First-principles data

We ran ωB97X-D3(BJ) on gaseous Ti(SiH3)(NMe2)3 (name: tris(dimethylamido)(silyl)titanium) and found that its R_Ti–Si is 2.576 angstrom, its r(Ti-N) (center to ligand) is 1.873 angstrom, its θ_N-Ti-N is 114 °, its minimum N-Ti-Si angle is 104 ° and its largest nitrogen–titanium–silicon bond angle is 105 °.